Computed values

Formula & Functional & Remark & Result \\
\hline
P6/mmm ZrB2(11-20) on I41/amd BaCu2O2(001), fit 2 & r²SCAN+rVV10 & this method failed a lab check: work of separation & work of interfacial separation 2.91 J m⁻² \\
InAs/MgSe0.4375Te0.5625 on InAs(110) & HSE06 with spin–orbit coupling & - & hole barrier from InAs into MgSe0.4375Te0.5625 0.995 eV; calculated band gap of InAs 0.300 eV; calculated band gap of MgSe0.4375Te0.5625 2.85 eV \\